First-principles data

Q: What does r²SCAN give for a Hf dopant on a Zr site in L12 zirconium trialuminide (substituted fraction x = 1/8)?
A: The ΔE<sub>sub</sub> is 0.40 eV.

Q: What does r²SCAN give for a Te dopant on a Se site in ordered ScSe<sub>0.8</sub>S<sub>0.2</sub> (I4/m, tetragonal) (substituted fraction x = 1/12)?
A: The DOS near E<sub>F</sub> (about ±0.4 eV) is 0.493 states/eV per atom.

Q: What does optPBE-vdW give for a Bi dopant on a Sb site in In<sub>3</sub>Ga<sub>3</sub>As<sub>5</sub>Sb (Pmm2, orthorhombic) (substituted fraction x = 1/4) (remark: doubtful: it includes the strain energy of another functional's geometry)?
A: The ΔE<sub>sub</sub> is 0.35 eV.

Task: estimate the HSE12s result for CaLa2Ag6 (P6/mmm).
Answer: DOS near E<sub>F</sub> (about ±0.4 eV) 0.588 states/eV per atom

Q: What does sX-LDA give for a (001)-cut slab of RbAgS<sub>3</sub> (ca. 10 Å thick, in the ordered crystal's own setting)?
A: The ionization potential is 5.18 eV.

Task: estimate the r²SCAN result for the (010) surface plane of double perovskite La2NiRuO6 (5.6 Å thick film).
Answer: average nearest-neighbor distance ⟨d<sub>NN</sub>⟩ 2.014 Å, film thickness (nucleus to nucleus) 4.926 Å and shortest interatomic contact 1.869 Å

Q: What does r2SCAN+SOC give for a neutral vacancy on the Ir sublattice in LaTi<sub>2</sub>Ir<sub>2</sub> (I4/mmm, tetragonal) (pure-element reservoirs, 25-atom supercell) (remark: doubtful: it includes the strain energy of another functional's geometry)?
A: The defect formation energy is 4.10 eV.

Q: What does HSE give for Lu8CNO6 (Fm-3m)?
A: The calculated bandgap energy is 0.00 eV.

Task: estimate the optB88-vdW result for the (10-10) facet of RuIr<sub>3</sub> (P6<sub>3</sub>/mmc, hexagonal) (thickness t = 9.4 Å) (remark: doubtful: it includes the strain energy of another functional's geometry).
Answer: surface energy γ 3.05 J m-2

Task: estimate the SCAN+rVV10 result for In<sub>2</sub>Al<sub>6</sub>SnSb<sub>7</sub> (Imm2, orthorhombic) (two solute atoms far from each other).
Answer: calculated energy of the lowest unoccupied state relative to the highest occupied state 0.000 eV

Task: estimate the r²SCAN result for a Ce dopant on an Y site (site 1 of 2) in C-type yttrium sesquioxide (substituted fraction x = 1/16).
Answer: total magnetization of the cell 1 Bohr magnetons and maximum local spin moment 0.915 Bohr magnetons

Q: What does r²SCAN give for the (110) facet of Ba<sub>3</sub>Zn<sub>4</sub>Ge<sub>2</sub> (C2/m, monoclinic) (thickness t = 8.2 Å)?
A: The DOS near E<sub>F</sub> (about ±0.2 eV) is 0.592 states/eV per atom.

Q: What does SCAN+rVV10 give for Tl<sub>2</sub>InWO<sub>3</sub>F<sub>3</sub> (R3, rhombohedral)?
A: The optical absorption threshold at 10 per micron is 3.117 eV, the reflectivity at 589 nm is 15.58 %, the refractive index at 589 nm is 2.304, the imaginary part of the refractive index at 589 nm is 0.000, the refractive index at 193 nm is 2.215 and the imaginary part of the refractive index at 193 nm is 1.509.

Q: What does r²SCAN give for a Cd dopant on a Na site in ordered CsNa<sub>0.5</sub>Li<sub>0.5</sub>Te (P-4m2, tetragonal) (substituted fraction x = 1/4)?
A: The a is 5.238 Å, the unit-cell parameter c is 8.415 Å, the avg. dopant–NN distance (4 neighbors) is 3.063 Å and the relative change in mean atomic volume is 0.292 %.

Task: estimate the EV93 result for B<sub>4</sub>PAs<sub>2</sub>Sb (Cm, monoclinic).
Answer: effective mass of electrons 0.32 m0

Q: What does r²SCAN give for a Zn dopant on a Cu site in Ba<sub>2</sub>Cu<sub>2</sub>Cd<sub>2</sub>S<sub>5</sub> (C2/m, monoclinic) (substituted fraction x = 1/6)?
A: The ΔE<sub>sub</sub> is 0.43 eV.